DFT results

1. gaseous IrCp(CO)(NMe3), name: carbonyl(cyclopentadienyl)(trimethylamine)iridium: binary-encounter-Bethe (BEB) theory on Hartree-Fock orbitals with an ωB97M-V threshold (remark: not checked against measurements; Hartree-Fock's electronic state may differ from DFT's) total electron-impact ionization cross section at 50 eV 28.8 Å², total electron-impact ionization cross section at 70 eV 30.6 Å², total electron-impact ionization cross section at 100 eV 30.0 Å², total electron-impact ionization cross section at 200 eV 24.1 Å², total electron-impact ionization cross section at 500 eV 14.3 Å², total electron-impact ionization cross section at 1000 eV 8.69 Å²
2. InGaZnO4 (amorphous), O atom (bonded to 1 In and 3 Ga; 2.63 Å from the defect) at an O vacancy holding two H (charge +2; as one H on metal and a hydroxyl; the missing O was bonded to 2 In, 1 Ga and 1 Zn; nearest metals In at 2.0 Å, Zn at 2.1 Å, Ga at 2.3 Å, In at 2.8 Å and Zn at 3.2 Å): r2SCAN meta-GGA (remark: such values missed their lab check; a learned potential made the glass) C_Q(¹⁷O) -2.86 MHz, η (EFG) 0.82
3. β-Si3N4(0001) with 6.0 NH2 and 6.0 NH per nm², etch step (*N)2(*NH)SiF + H2O(g) → (*N)2SiF(OH)···*NH2 (H2O adding across the Si-N back bond (to *NH); biaxially strained by -2%), 1.44 nm² cell: r2SCAN+rVV10 (remark: charges from the smooth valence density) Σq_Bader (gas-derived atoms, TS) -0.17 e, Bader charge summed over all atoms from the incoming gas in the adsorbed-product configuration -0.30 e
4. 3C-gallium monophosphide, carbon-for-phosphorus substitution (C_P), charge state -1, free-carrier scattering neglected, defect concentration 1 × 10²⁰ cm⁻³: PBEsol (partly with r2SCAN force constants) + T-matrix and Boltzmann transport (remark: the same calculation in r2SCAN missed its lab check on dopants that give free carriers; the defect's scattering is probably a little low) κ_L (300 K, boundary MFP 20 nm) 6.93 W/mK, κ_L (300 K, boundary MFP 100 nm) 16.8 W/mK, κ_L (300 K, boundary MFP 1000 nm) 40.4 W/mK
5. metal-ferroelectric-metal stack of (001)-oriented P4mm KNbO3 and Al(001) electrodes at zero bias, 16 cation planes thick, ending in NbO2 below and KO above, fcc Al strained to fit the film, abrupt single-domain model, polarized toward the top interface: LDA on r2SCAN+rVV10 geometries (remark: not checked against measurements; an electrode reconstructed; sensitive to the k-mesh; carriers spilled into the film in r2SCAN+rVV10, so barriers and fields reflect a pinned band edge, not the interface) electric field across the film thickness (negative when opposing the polarisation) 0.3 MV/cm
6. polycrystalline fcc Cu interconnect with a 2 nm non-conducting liner, 2:1 depth:width trench, 295 K, diffuse surface scattering, grain length = wire width: r2SCAN + a Boltzmann-Landauer line model (remark: not checked against measurements; some of the line model's inputs missed their lab checks; the grain boundaries' resistance may not be converged; the grain boundaries' resistance may depend on the cell) interconnect line resistance per unit length, trench width 10 nm 1080 Ω/μm, interconnect line resistance per unit length, trench width 15 nm 239 Ω/μm, interconnect line resistance per unit length, trench width 20 nm 92.7 Ω/μm, interconnect line resistance per unit length, trench width 50 nm 6.74 Ω/μm
7. gas-phase reaction TiBr3 → TiBr2 + Br: rev-vdW-DF2//PBE0-D3(BJ) (remark: not checked against measurements) ΔH_298K of reaction 398.8 kJ/mol
8. GaI3 on hydroxylated α-cristobalite SiO2(101) with 4.9 Q3 silanols per nm², associative (non-dissociative) adsorption at 0.61 nm⁻²: ωB97M-V//r2SCAN+rVV10 (remark: the same calculation in r2SCAN+rVV10 missed its lab check; counts from the monomer, though the vapour can be largely dimers) adsorption energy, defined as E(adsorbate/surface) − E(surface) − E(free adsorbate) -1.19 eV
9. gas-phase protolysis MoH2Cp2 + HI → MoHCp2I + H2: transition-state theory with Eckart tunneling on ωB97M-V//ωB97X-D3(BJ) (remark: this method missed its lab check on rates) log10 of the bimolecular rate constant in cm³/(molecule·s) at 100 °C (high-pressure limit) -23.5, log10 of the bimolecular rate constant in cm³/(molecule·s) at 200 °C (high-pressure limit) -21.2, log10 of the bimolecular rate constant in cm³/(molecule·s) at 300 °C (high-pressure limit) -19.8, log10 of the bimolecular rate constant in cm³/(molecule·s) at 400 °C (high-pressure limit) -18.7
10. MoOCl4 on clean Ru(0001), coverage 0.99 per nm², reacted: split into MoOCl (on Ru) and 3 × Cl (on Ru), 3 Mo-Cl bonds opened: r2SCAN+rVV10 (remark: this method missed its lab check) adsorption energy with surface reaction, referenced to the gas-phase molecule (exothermic negative) -6.54 eV
11. Cl-terminated (-111) surface of monoclinic HfO2 with 9.2 Cl atoms per nm², reaction Hf(NMe2)* + Cl* + HNMe2(g) → Hf(NMe2)2* + HCl(g) at a top Hf atom (originally bonded to 4 O and 3 Cl), 1.31 nm² slab cell: ωB97M-V//r2SCAN+rVV10 (remark: not checked against measurements; includes the strain of a crowded layer; may include a rearrangement of the surface) ΔE of ligand uptake 0.82 eV
12. conversion of HF and SiH2(OSiH3)2 to SiH2F(OSiH3) and SiH3(OH) in an aqueous medium, pure water as a continuum only, non-dissociated solutes at 1 mol/L: ωB97M-V/SMD//B3LYP-D4 (remark: checked against only a few measurements; the continuum hydrates HF too weakly) free-energy change ΔG from reactants to products at 25 °C -27.2 kJ/mol, electronic reaction energy -23.5 kJ/mol
13. gas-phase reaction In(OiPr) → In(OH) + propene: PBE0-D3(BJ) (remark: not checked against measurements) single-step barrier height in enthalpy at 298 K 251.0 kJ/mol, ΔS^‡ for one step at 298 K, 1 bar 0 J/(mol K)
14. amorphous Al2SiO5, one He atom, at one cell's bottleneck, in a ring of 2 Al, 3 Si and 5 O atoms, centred 1.67 Å from the nearest atom of the undisturbed glass, closest contact He to O 2.08 Å: rev-vdW-DF2 on r2SCAN+rVV10 geometries (remark: not checked against measurements; a learned potential made the glass) permeation activation energy E_P (maximum along the most favorable pathway through the glass, measured from the free gas) 0.99 eV, overall diffusion barrier along the optimal minimum-energy path (MEP) through the glass, referenced to the lowest-energy site 0.92 eV
15. heavily phosphorus-doped InAs (F-43m, 1.1×10²¹ dopant atoms/cm³ on 6.25% of the arsenic sites), neutral dopant repeated periodically, cell clamped at the dopant-free r2SCAN+rVV10 lattice, SO coupling ignored: TASK on r2SCAN geometries (remark: not checked against measurements) Ω_cell × rms electron–dopant matrix element M_kk′ for k and k′ 1.03 Å⁻¹ apart at 1.19 eV from the band edge 6 eV Å³
16. Mo(110) surface with a 1/2 ML (2×1) oxygen overlayer in threefold sites, F atom (in F5W; bonded to W; one of 3 alike) of the adsorbed product of the step WF6 → WF5* + F*, areal coverage of 0.89 per square nanometer: r2SCAN on r2SCAN+rVV10 geometries (remark: the product may have lower forms) ground-state partial charge on F from Bader analysis -0.57 e, q_Bader(F) with the core hole (hole charge included) 0.04 e, gain in QTAIM electron population of the adsorbate due to the core hole (exaggerates the charge transfer) 0.79, range of initial-state F 1s core-level shifts among like atoms (max − min) 0.31 eV
17. PtSi (platinum monosilicide) (#62), nickel-for-platinum substitution (Ni_Pt): DFT (PBEsol) (remark: the crystal distorts easily, so it may depend on the cell) Ω_rel (supercell size: 192 sites) -5.4 Å³, separation between the defect atom and its nearest Si neighbour 2.34 angstrom, Bader net charge of the nickel atom forming the defect -0.26 e
18. Cu2O(100) with a bridging OH density of 5.6 nm⁻², as a model of the native oxide on Cu, reaction CoCp2 → C10H9Co* + H* (by C-H scission; CoCp2 = bis(cyclopentadienyl)cobalt), A = 1.43 nm², P = 10 Pa: transition-state theory on r2SCAN+rVV10 (remark: this method missed its lab check on sticking probabilities; a higher saddle may lie on the way; with estimated vibrations) log₁₀ of the Arrhenius prefactor for the surface reaction starting from the adsorbed state, in s⁻¹, at 250 °C 12.0, log k (base 10, k in s⁻¹) for the surface reaction from the adsorbed state at 250 °C 0.4
19. adjacent V_W–H_ad pair in a free-standing 2H-WS2 monolayer: HSE06 hybrid DFT (remark: such values missed their lab check) (2−/−) defect level above the top of the valence band 2.36 eV, (2−/−) defect level below the bottom of the conduction band 0.00 eV, ε(-1/-2) vs. vacuum -3.75 eV
20. step Ni(CH3N(CH3)CH2CHN(CH3)CH3)* → Ni* + CH3N(CH3)CH2CHN(CH3)CH3* on the Al/Ni-terminated NiAl(110) surface: rev-vdW-DF2 (remark: this method missed its lab check; the saddle has no imaginary mode on a rigid slab; DFT didn't follow the whole path) E_TS − E_IS, with the adsorbed reactant as initial state 1.23 eV
21. gaseous ReF4, name: rhenium tetrafluoride: ωB97M-V//ωB97X-D3(BJ) (remark: the doublet is spin-contaminated, so the true gap may differ much) ΔE_elec (doublet − quartet) 0.21 eV
22. benzaldehyde adsorbed on W(110), with half a layer of O in threefold hollows (2×1), coverage 0.88 per nm², intact: r2SCAN+rVV10 surface deformation energy 0.27 eV, adsorbate preparation energy 2.43 eV, interaction energy (E_int) of the distorted fragments, adsorbate and surface -4.60 eV, nonlocal dispersion contribution to the adsorption energy -0.61 eV
23. amorphous In-Ga-Zn oxide (In:Ga:Zn = 2:2:1), In atom (bonded to 6 O; 3.30 Å from the defect) at interstitial H (charge -1; as H on metal; nearest metals Zn at 1.6 Å, In at 2.0 Å, In at 3.3 Å, Ga at 3.4 Å and In at 3.6 Å): LAK on r2SCAN geometries (remark: such values missed their lab check, which had only other elements; a learned potential made the glass; usually not the lowest form at this charge; includes a lasting rearrangement of the glass; the sign means little, as η is near 1) C_Q(¹¹⁵In) 233 MHz
24. surface reaction pentane-2,4-dionate(a) → CH3C(O)CC(CH3)O(a) + H(a) over Al/Rh-terminated RhAl(110), acac: acetylacetonate: optB88-vdW//rev-vdW-DF2 (remark: not checked against measurements) Δ_rE for separately adsorbed species -0.14 eV
25. the reaction CH3OH* → CH3* + OH* on Al-terminated RuAl(100): rev-vdW-DF2 (remark: this method missed its lab check; a structure isn't fully relaxed) E_TS − E_IS, with the adsorbed reactant as initial state 0.92 eV, apparent activation barrier, referenced to the gas-phase reactant 0.15 eV
26. splitting of adsorbed SiHF3 into adsorbed SiHF2 and one fluorine adatom on the silicon-terminated (10-11) plane of hexagonal MoSi2: harmonic transition-state theory on r2SCAN+rVV10//rev-vdW-DF2 (remark: the same calculation in rev-vdW-DF2 missed its lab check on barriers; the surface itself rearranges; a pose with a barely broken bond is lower) log10 of the reverse rate constant in s⁻¹ at 300 °C, per site at unit coverages 2.5
27. amorphous oxide with a metal composition of In:Ga:Zn = 3:2:1, In atom (with a share of the trapped electrons; neighbours O at 2.10, 2.27, 2.30, 2.39 and 2.47 Å; nearest metal In at 2.89 Å; 2.82 Å from the defect) at interstitial H (charge -1; as a hydroxyl; nearest metals Ga at 2.3 Å, Zn at 2.5 Å, Ga at 2.6 Å, In at 2.8 Å and In at 2.8 Å): r2SCAN meta-GGA (remark: not checked against measurements; a learned potential made the glass; metals trap two of the electrons, and in HSE06 such forms are almost never as stable as charge +1; includes a lasting rearrangement of the glass; without the cell's charged background, about 0.2 eV higher per unit of positive charge; with the core hole its sign may differ) In 1s XPS binding energy shift (initial-state approximation) referenced to the mean of all In sites in the defect-free film 0.36 eV, defect-induced initial-state shift in the In 1s binding energy of the same atom -0.12 eV
28. gas-phase ion-pair formation e⁻ + ZrCp2Cl → ZrCp2⁺ + Cl⁻ + e⁻: B2GP-PLYP-D3(BJ)//ωB97X-D3(BJ) (remark: not checked against measurements) reaction threshold energy from thermochemistry at 0 K 7.01 eV
29. one Ir atom on free-standing monolayer h-BN with a four-atom hole (one N and its three neighbours) whose 6 rim atoms are replaced by O: rev-vdW-DF2 on r2SCAN+rVV10 geometries (remark: not checked against measurements; assumes that the spin changes freely) E_b for penetration through the sheet, from the landing site 0.61 eV
30. Ca and Ge co-doped wurtzite AlN (8.33% and 8.33% of cation sites, respectively), zero stress, one Al40Ca4Ge4N48 special quasirandom structure (SQS): HSE06 hybrid DFT (remark: the same calculation in r2SCAN+rVV10 missed its lab check) ε∞ (E ⊥ c) 4.33, ε∞ (E ∥ c) 4.49
31. solid Er(phen)(acac)3, molecular solid, P21/c, 4 f.u. per primitive cell: rev-vdW-DF2 density ρ 1.581 g/cm^3, unit-cell length along the unique axis 20.745 angstrom
32. Ta2N (tantalum heminitride) (#164), chlorine atoms randomly occupying nitrogen lattice sites, defect-to-lattice-site ratio 3.0:100, corresponding to 9% of the nitrogen positions: DFT (PBEsol) (remark: many defects may have changed form on relaxing) density ρ 15.5 g/cm^3, (V − V_perfect)/V_perfect at equal number of lattice sites (uncertainty ≥ 0.5 pp) 2.4 %